DFT results

crystal & functional & remark & conduction-band offset ΔE_c (barrier for electrons) [eV] & valence-band offset ΔE_v (barrier for holes) [eV] \\
\hline
Si₂Tb₂O₇/InP insulator-semiconductor interface & r²SCAN with hybrid band edges & a learned potential made the glass; this method failed its lab check; 4f levels left out & 3.261 & 2.652 \\
Mg₂Y₂O₅/WSe₂ monolayer insulator-semiconductor interface & r²SCAN with hybrid band edges & a learned potential made the glass; this method failed its lab check & 2.53 & 1.376 \\